Computed values

## HfMo3Ga2C2 (hafnium molybdenum gallium carbide) [P3m1, no. 156]
r²SCAN results
formation energy: -0.34 eV/atom

## lead scandium tantalate (Pb2ScTaO6) [P4/mmm, no. 123]
r²SCAN results
formation energy: -2.58 eV/atom

## Ba2LuO6P [Fm-3m, no. 225], ε_biax = +1.6% in the (001) plane
r²SCAN results
lowest optical phonon at the zone centre (negative if imaginary): 133.3 cm⁻¹
mean electronic relative permittivity: 4.156
long-wavelength refractive index (mean over directions): 2.039
birefringence (extraordinary less ordinary index): -0.003

## NaO4Se [P-1, no. 2]
PBEsol results
mean electron effective mass: 0.95 m_e